Computed values

orthorhombic intermetallic Ba3ZnAl4 (100) (space group Pmmn) (terminated by Al over Ba3ZnAl2) was studied in r2SCAN meta-GGA, where its tensile surface stress averaged over directions equals 0.4 N/m.
Within r2SCAN meta-GGA, the (100) surface of TiP2 (space group Pnma) (ending in P over P and Ti) is found to have a tensile surface stress averaged over directions of 2.1 N/m.
orthorhombic CuSnSbS4 (101) (space group Imma) (terminated by a half-occupied layer of Sb over Cu) was studied in r2SCAN meta-GGA, where its tensile surface stress averaged over directions equals 0.5 N/m.
Within r2SCAN meta-GGA, hexagonal Ti5Si3C (0001) (space group P6_3/mcm) (terminated by a half-occupied layer of Ti2C over Ti3Si3) is found to have a tensile surface stress averaged over directions of 0.1 N/m.
rock-salt strontium telluride (210) (terminated by SrTe over SrTe) was studied in r²SCAN+rVV10, where its tensile surface stress averaged over directions equals 0.4 N/m.
orthorhombic intermetallic Ca2Pt2ZnAl (010) (space group Ibam) (terminated by Ca over Pt) was studied in r2SCAN meta-GGA, where its tensile surface stress averaged over directions equals 1.2 N/m.
Within r2SCAN meta-GGA, the (010) surface plane of monoclinic BaRh2Si9 (barium rhodium silicide) (space group C2/c) (terminated by a half-occupied layer of Si over Ba) is found to have a tensile surface stress averaged over directions of 1.2 N/m.
The (10-10) surface of Ni2Pt7 (space group P-31m) (ending in NiPt2 over 3 Pt) was studied in r2SCAN meta-GGA, where its tensile surface stress averaged over directions equals 1.3 N/m.
The (010) surface of VSn2 (space group Fddd) (ending in Sn over V2Sn2) was studied in r2SCAN meta-GGA, where its tensile surface stress averaged over directions equals 0.3 N/m.
orthorhombic intermetallic Mg5In2 (021) (space group Ibam) (terminated by Mg over Mg and MgIn2) was studied in r2SCAN meta-GGA, where its tensile surface stress averaged over directions equals 0.9 N/m.
Within r2SCAN meta-GGA, the (110) surface plane of monoclinic AgInO(SO4) (space group C2/c) (terminated by O over AgOS) is found to have a tensile surface stress averaged over directions of 0.7 N/m.
Within r²SCAN+rVV10, wurtzite indium(III) antimonide (10-10) (space group P6_3mc) (terminated by InSb over InSb) is found to have a tensile surface stress averaged over directions of 0.4 N/m.
Within r2SCAN meta-GGA, the (10-11) surface plane of rhombohedral HfNb3O6 (hafnium niobium oxide) (space group R-3) (terminated by O over O and HfNb) is found to have a tensile surface stress averaged over directions of -0.4 N/m.
tetragonal intermetallic Sc2Ni2Sn (201) (space group P4/mbm) (terminated by Ni over Sc) was studied in r2SCAN meta-GGA, where its tensile surface stress averaged over directions equals 1.2 N/m.
The (0001) surface of ScCo6Ge6 (space group P-62m) (ending in half a plane of Ge over Ge) was studied in r2SCAN meta-GGA, where its tensile surface stress averaged over directions equals 1.8 N/m.
The (130) surface of K2SbF5 (space group Cmcm) (ending in 2 F over KSb) was studied in r2SCAN meta-GGA, where its tensile surface stress averaged over directions equals 0.0 N/m.
The (001) surface of alpha-YSF (space group P4/nmm) (ending in S over Y) was studied in r2SCAN meta-GGA, where its tensile surface stress averaged over directions equals 3.3 N/m.
Within r2SCAN meta-GGA, the (010) surface plane of orthorhombic Ca3InN3 (calcium indium nitride) (space group Cmcm) (terminated by Ca over Ca2N3) is found to have a tensile surface stress averaged over directions of 1.7 N/m.
The (0001) surface of Zr3NbC4 (space group R-3m) (ending in half a plane of Nb over C) was studied in r2SCAN meta-GGA, where its tensile surface stress averaged over directions equals -2.7 N/m.
Within r2SCAN meta-GGA, the (0001) surface plane of cesium-intercalated graphite (CsC8) (space group P6_222) (terminated by a half-occupied layer of Cs over 8 C) is found to have a tensile surface stress averaged over directions of 0.6 N/m.
C49 titanium disilicide (001) (space group Cmcm) (terminated by TiSi2 over TiSi2) was studied in r2SCAN meta-GGA, where its tensile surface stress averaged over directions equals 2.2 N/m.
The (010) surface plane of monoclinic La2ScAlS6 (lanthanum scandium aluminum sulfide) (space group P2_1/c) (terminated by S over S and La) was studied in r2SCAN meta-GGA, where its tensile surface stress averaged over directions equals 0.7 N/m.
The (110) surface of B2 RuGa (space group Pm-3m) (ending in RuGa over RuGa) was studied in r2SCAN meta-GGA, where its tensile surface stress averaged over directions equals 3.5 N/m.
orthorhombic Sb3O7F (010) (space group Cmmm) (terminated by Sb over O) was studied in r2SCAN meta-GGA, where its tensile surface stress averaged over directions equals 2.3 N/m.
cubic ordered InAs0.75P0.25 (100) (space group P-43m) (terminated by a half-occupied layer of As over 2 In) was studied in r²SCAN+rVV10, where its tensile surface stress averaged over directions equals 1.1 N/m.
trigonal intermetallic Sr2CaBi2 (10-11) (space group P-3m1) (terminated by Sr over Bi) was studied in r²SCAN+rVV10, where its tensile surface stress averaged over directions equals 0.8 N/m.
Within r2SCAN meta-GGA, the (110) surface of Ba2V2O7 (space group C2/m) (ending in O over O and Ba) is found to have a tensile surface stress averaged over directions of 0.9 N/m.
Within r2SCAN meta-GGA, the (010) surface of NaAuIn2 (space group Cmcm) (ending in Na over 2 In) is found to have a tensile surface stress averaged over directions of 0.0 N/m.
Within r2SCAN meta-GGA, the (100) surface plane of orthorhombic Mo2RuB2 (molybdenum ruthenium boride) (space group Pnnm) (terminated by Mo over RuB2) is found to have a tensile surface stress averaged over directions of 2.9 N/m.
tetragonal LaCoAsN (100) (space group P4/nmm) (terminated by LaCoAsN over LaCoAsN) was studied in r2SCAN meta-GGA, where its tensile surface stress averaged over directions equals -0.4 N/m.
Within r2SCAN meta-GGA, the (001) surface plane of orthorhombic YPdSi2 (yttrium palladium silicide) (space group Pnma) (terminated by Si over Y) is found to have a tensile surface stress averaged over directions of 1.0 N/m.
Within r2SCAN meta-GGA, the (20-1) surface plane of monoclinic SrP3 (strontium phosphide) (space group C2/m) (terminated by Sr over Sr and 6 P) is found to have a tensile surface stress averaged over directions of 0.0 N/m.